DFT results

Ga3BN2As2 in Cm by DFT-PBEsol => Debye temperature (elastic) 465.0 K